We ran PBE on orthorhombic MnP (space group Pnma) and found that its magnetic moment is 0.7 μB/atom. Experimentally, it has a saturation moment per atom of 0.65 μB (MnP type, saturation magnetisation). We ran PBE+D3(BJ) on a two-dimensional crystal of SbVSe$_4$ (space group P2/m) (2-layer stack) and found that its work function is 5.3 eV. We ran PBEsol on Sn3WO8 (space group Immm) and found that its formation energy is -1.7 eV/atom. We ran PBE on MgSnBi2 (space group R3m) and found that its volume is 38 Å³/atom. When a (111) film of LiZn (about 14 Å thick) is calculated with r2SCAN, the density of states within about 0.2 eV of the Fermi level is 0.318 states/eV per atom. When a BaZrGe$_2$(100) slab (space group Pmn2$_1$) (5.8 Å slab) is calculated with LDA, the surface energy is 0.8 J/m2. When TaTiNb$_2$O$_8$ (space group Pmmm) is calculated with r2SCAN, the volume is 12 Å³/atom. When YCl3 (space group C2/m) is calculated with PBE+D3(BJ), the mean distance from Y to its 6 nearest neighbours is 2.643 Å. We ran PET-OMat-S (machine-learned potential) on Ni6CuInAu4 (space group Pmm2) and found that its highest zone-centre vibration of the computed cell is 270.0 cm⁻¹. We ran HSE06@PBE on a two-dimensional crystal of antimonselite (Sb$_2$Se$_3$) (layer count 1) and found that its electron affinity is 4.2 eV. Experiment gives Sb2Se3 (Pnma) an electron affinity of 4.15 eV. When the (001) face of clinocervantite (SbO$_2$) (9.2 Å slab) is calculated with PBE+rVV10L, the work function is 5.3 eV. When ordered InP$_{0.5}$Sb$_{0.5}$ (space group R$\bar{3}$m) is calculated with PBEsol, the density of states within about 0.4 eV of the Fermi level is 0.447 states/eV per atom. We ran PBE+D3(BJ) on 2H-SnS2 (space group P-3m1) and found that its lattice constant a is 3.669 Å, its lattice constant c is 5.806 Å, its density is 4.484 g/cm³, its mean distance to the nearest neighbour is 2.583 Å and its mean spacing of the layers is 5.806 Å. When it is measured, a = 3.638, c = 5.88 Å (hexagonal) and the density is 4.5 g/cm³ (berndtite, synthetic). We ran r2SCAN on ThReB$_4$ (space group Cmmm) and found that its formation energy is -0.6 eV/atom. We ran PBE0@PBE on ordered Ge$_{2.5}$Si$_{0.5}$N$_4$ (space group Pm) and found that its theoretical widest gap near the Fermi level is 4.761 eV and its theoretical gap between filled and empty levels is 4.761 eV. We ran PBE on a V$_{N}^{0}$ center (site 5 of 6) in InGa$_5$N$_6$ (space group P3m1) (36-atom supercell) and found that its mean outward shift of the defect site's first shell of neighbours is -0.038 Å and its largest shift of a host atom is 0.092 Å. When a W$_3$GeSi$_5$(010) slab (space group Fmm2) (20.5 Å slab) is calculated with MACE-MPA-0 (machine-learned potential), the surface energy is 2.0 J/m2. We ran PBEsol on Fe substituting for Mn in cubic perovskite KMnF3 (space group Pm-3m) (1 in 8) and found that its net spin moment of the cell is 1 μB and its largest spin moment on one atom is 4.366 μB. When a Ga$_2$InAsSb$_2$(11$\bar{2}$0) slab (space group P3m1) (6.5 Å slab) is calculated with revPBE+D3, the ionization potential is 4.5 eV. We ran PBEsol on a C$_{N}$ center (site 5 of 8) in ordered Ge$_{0.5}$Si$_{2.5}$N$_4$ (space group Pm) (1 of 16 replaced) and found that its substitution energy is 3.7 eV. We ran LDA on a TaW(010) slab (space group Cmme) (9.2 Å slab) and found that its theoretical band gap is 0.0 eV. When Al substituting for Fe (site 5 of 6) in Fe3CoPdNi (space group P4mm) (16.7% Al) is calculated with PBEsol, the density of states within about 0.4 eV of the Fermi level is 0.888 states/eV per atom, the spin polarisation near the Fermi level is -51.69 %, the net spin moment of the cell is 17.84 μB and the largest spin moment on one atom is 2.895 μB. We ran PBE on a RuO$_2$(001) slab (space group P4$_2$/mnm) (6.2 Å slab) and found that its surface energy is 1.6 J/m2. When a TiNbRu$_4$Al$_2$(10$\bar{1}$0) slab (space group R$\bar{3}$m) (5.0 Å slab) is calculated with r2SCAN, the density of states within about 0.2 eV of the Fermi level is 0.691 states/eV per atom.